DFT results

transition-state theory on rev-vdW-DF2//r²SCAN+rVV10 (no better than guessing on published processes) gives the initial uptake of HfI4 after the inhibitor trimethoxy(propyl)silane (100 Pa; a full layer wherever it stays) on bare copper(111) versus amorphous SiO2, OH coverage 4.1 nm⁻² (precursor pressure of 10 Pa) (remark: this method missed its lab check on sticking probabilities; first steps on ideal surfaces, not a film's selectivity; one patch of a glass that a learned potential made; the reference surface relaxed to a lower form; the slab has a lower form; this approach missed its lab check on selectivity; uptake on Cu(111) may be too high) a log10 of the uptake rate ratio of Cu(111) to SiO2 at 150 °C of 0.0, a log10 of the uptake rate ratio of Cu(111) to SiO2 at 250 °C of 0.0 and a log10 of the uptake rate ratio of Cu(111) to SiO2 at 350 °C of -0.8.